Calculated properties

Formula, Case, Theory, Remark, Result
bare α-Al2O3(0001), "ordered monolayer of the phosphonic acid C11H23O3P (R-PO(OH)2 → RPO3H* + H*, R = undec-10-enyl, H* on a surface anion), 5.11 molecules per nm², 1 per cell", rev-vdW-DF2, "protons moved, so the layer isn't quite the equation's product; includes a rearrangement of the surface", count of tail torsion angles in the gauche state 0 per cell; mean count of surface attachment bonds 3 per molecule; average O–Al bond length (molecule–surface) 1.84 angstrom
bare (001)-oriented monoclinic WO₃ surface, "ordered monolayer of the thiol C4H10S (R-SH → RS* + H*, R = butyl, H* on a surface anion), areal density 3.69 nm⁻², 2-molecule supercell", rev-vdW-DF2, "protons moved, so the layer isn't quite the equation's product", count of tail torsion angles in the gauche state 0 per cell; mean count of surface attachment bonds 1 per molecule; average S–W bond length (molecule–surface) 2.82 angstrom
bare Ru(0001), "ordered monolayer of the alcohol C12H26O (R-OH → RO* + ½ H2, R = dodecyl), 4.54 molecules per nm², 2 per cell", rev-vdW-DF2, -, count of tail torsion angles in the gauche state 0 per cell; mean count of surface attachment bonds 3 per molecule; average O–Ru bond length (molecule–surface) 2.17 angstrom
bare Mo(110), "ordered monolayer of the phosphonic acid C10H6F17O3P (R-PO(OH)2 → RPO3H* + ½ H2, R = 1H,1H,2H,2H-perfluorodecyl), 3.58 molecules per nm², 1 per cell", rev-vdW-DF2, -, count of tail torsion angles in the gauche state 0 per cell; mean count of surface attachment bonds 3 per molecule; average O–Mo bond length (molecule–surface) 2.24 angstrom
clean Cu(111) single-crystal surface, "ordered monolayer of the amine C8H19N (R-NH2 → RNH2*, R = octyl), areal density 5.21 nm⁻², 2-molecule supercell", rev-vdW-DF2, not every molecule is bonded to the surface, count of tail torsion angles in the gauche state 0 per cell; mean count of surface attachment bonds 0.5 per molecule; adsorbate–surface N–Cu bond length 2.14 angstrom
clean W(110) single-crystal surface, "ordered monolayer of the phosphonic acid C6H6F9O3P (R-PO(OH)2 → RPO3H* + ½ H2, R = 1H,1H,2H,2H-perfluorohexyl), areal density 2.36 nm⁻², 1-molecule supercell", rev-vdW-DF2, -, count of tail torsion angles in the gauche state 0 per cell; mean count of surface attachment bonds 3 per molecule; average O–W bond length (molecule–surface) 2.26 angstrom
bare Au(111), "ordered monolayer of the thiol C10H5F17S (R-SH → RS* + ½ H2, R = 1H,1H,2H,2H-perfluorodecyl), 2.75 molecules per nm², 1 per cell", rev-vdW-DF2, without the metal adatoms that real thiolates bind; without the herringbone reconstruction, count of tail torsion angles in the gauche state 0 per cell; mean count of surface attachment bonds 2 per molecule; average S–Au bond length (molecule–surface) 2.47 angstrom
bare wurtzite ZnO(10-10), "ordered monolayer of the thiol C10H5F17S (R-SH → RS* + H*, R = 1H,1H,2H,2H-perfluorodecyl, H* on a surface anion), areal density 2.98 nm⁻², 1-molecule supercell", rev-vdW-DF2, -, count of tail torsion angles in the gauche state 0 per cell; mean count of surface attachment bonds 2 per molecule; average S–Zn bond length (molecule–surface) 2.40 angstrom
bare monoclinic ZrO2(-111), "ordered monolayer of the amine C18H39N (R-NH2 → RNH2*, R = octadecyl), 2.25 molecules per nm², 1 per cell", rev-vdW-DF2, -, count of tail torsion angles in the gauche state 0 per cell; mean count of surface attachment bonds 1 per molecule; adsorbate–surface N–Zr bond length 2.42 angstrom
clean Cu₂O(111) surface, "ordered monolayer of the thiol C11H25NS (R-SH → RS* + H*, R = 11-aminoundecyl, H* on a surface anion), areal density 4.84 nm⁻², 3-molecule supercell", rev-vdW-DF2, "a non-stoichiometric surface may be more stable; the molecules pull a cation off the surface, and may etch it", count of tail torsion angles in the gauche state 0 per cell; mean count of surface attachment bonds 2 per molecule; average S–Cu bond length (molecule–surface) 2.16 angstrom
"TiO₂(101) (anatase, clean surface)", "ordered monolayer of the thiol C12H26S (R-SH → RS* + H*, R = dodecyl, H* on a surface anion), areal density 2.58 nm⁻², 1-molecule supercell", rev-vdW-DF2, "protons moved, so the layer isn't quite the equation's product", count of tail torsion angles in the gauche state 0 per cell; mean count of surface attachment bonds 1 per molecule; adsorbate–surface S–Ti bond length 2.70 angstrom
clean Rh(111) single-crystal surface, "ordered monolayer of the thiol C18H38S (R-SH → RS* + ½ H2, R = octadecyl), areal density 4.02 nm⁻², 1-molecule supercell", rev-vdW-DF2, -, count of tail torsion angles in the gauche state 0 per cell; mean count of surface attachment bonds 3 per molecule; average S–Rh bond length (molecule–surface) 2.50 angstrom